DFT results

r2SCAN+U predicts that BiCrTeO6 (P-31c) has a CBM effective mass of 0.87 mₑ.